Calculated properties

According to harmonic transition-state theory on r2SCAN+rVV10//rev-vdW-DF2, the elementary step RhCl(CO)₂* + Al* → Rh(CO)₂* + AlCl* on Rh(111) (remark: the same calculation in rev-vdW-DF2 missed its lab check on barriers; the saddle is only one stage's, and another may be higher; DFT didn't follow the whole path; the slab's lower magnetic state isn't used) has a base-10 logarithm of the per-site forward rate constant in s⁻¹ at 200 °C and unit coverages of 9.1, a base-10 logarithm of the per-site forward rate constant in s⁻¹ at 300 °C and unit coverages of 9.7, a base-10 logarithm of the per-site forward rate constant in s⁻¹ at 400 °C and unit coverages of 10.2 and a log₁₀(k_−1/s⁻¹), reverse step, per site with θ = 1 for each reacting adsorbate, T = 300 °C of 2.7.
At the harmonic transition-state theory on RPBE//rev-vdW-DF2 level, the reaction NiH(tmeda)Cl* + H* → Ni(tmeda)Cl* + H2* on Al/Ni-terminated NiAl(110) (tmeda: tetramethylethylenediamine) (remark: only an estimate, as no saddle converged; further bonds break past the saddle) shows a base-10 logarithm of the per-site forward rate constant in s⁻¹ at 200 °C and unit coverages of 2.0, a base-10 logarithm of the per-site forward rate constant in s⁻¹ at 300 °C and unit coverages of 4.2, a base-10 logarithm of the per-site forward rate constant in s⁻¹ at 400 °C and unit coverages of 5.7 and a log₁₀(k_−1/s⁻¹), reverse step, per site with θ = 1 for each reacting adsorbate, T = 300 °C of 6.5.
At the harmonic transition-state theory on rev-vdW-DF2 level, SiHCl₃(a) → SiHCl₂(a) + Cl(a) on the Si-terminated (112) face of the tetragonal polymorph of MoSi₂ (remark: this method missed its lab check on barriers) shows a log10 of the forward rate coefficient in s⁻¹ at 200 °C of 6.7, a log10 of the forward rate coefficient in s⁻¹ at 300 °C of 7.7, a log10 of the forward rate coefficient in s⁻¹ at 400 °C of 8.3, a log₁₀(k_−1/s⁻¹), reverse step, per site with θ = 1 for each reacting adsorbate, T = 300 °C of -3.6 and a log₁₀ of the surface reaction probability per collision from the gas phase at 300 °C of -5.2.
According to harmonic transition-state theory on RPBE//rev-vdW-DF2, the reaction WHCp2* → WH(Cp)* + (Cp)* on W(110) has a log10 of the forward rate coefficient in s⁻¹ at 200 °C of 11.2, a log10 of the forward rate coefficient in s⁻¹ at 300 °C of 11.4, a log10 of the forward rate coefficient in s⁻¹ at 400 °C of 11.6 and a log₁₀(k_−1/s⁻¹), reverse step, per site with θ = 1 for each reacting adsorbate, T = 300 °C of 7.2.